First-principles data

ZrCaN₂ (R-3m), under 3 GPa pressure; r²SCAN; softest optical mode frequency at q = 0 (negative if unstable) 143.7 cm⁻¹; Tr(κL)/3 at 300 K 15.92 W/m-K; 300 K lattice thermal conductivity (LTC) transverse to the c axis 18.19 W/m-K; lattice thermal conductivity κL along c at 300 K 11.38 W/m-K; κl,avg (300 K, no isotope scattering) 16.44 W/m-K